DFT results

compound, symmetry, method, remark, "energy of mixing ΔE_mix (reference states: MgPb3S3Se and ZnPb3S3Se, both in space group Amm2) [meV atom⁻¹]"
MgZnPb6S6Se2, Imm2, SevenNet-0 (machine-learned potential), doubtful: the cell and its end members may not have kept one structure, -0.971